1. CdLi2SiSe4 (space group I-42m): optB86b-vdW+U hole mass (harmonic mean over directions) 1.293 m_e
2. C7H4Cl2O (space group P2_1): HSE06+D3(BJ) computed smallest direct gap 3.715 eV